First-principles data

Q: What does LAK on r²SCAN geometries give for an O atom (bonded to 1 In, 1 Ga and 2 Zn; 3.60 Å from the defect) at interstitial H (charge +1; as a hydroxyl; nearest metals In at 2.5 Å, In at 2.6 Å, In at 2.7 Å, Zn at 2.9 Å and Ga at 3.2 Å) in amorphous InGaZnO4 of low density (4.75 g/cm³) (remark: such values missed their lab check; a learned potential made the glass)?
A: The ¹⁷O C_Q is 2.99 MHz.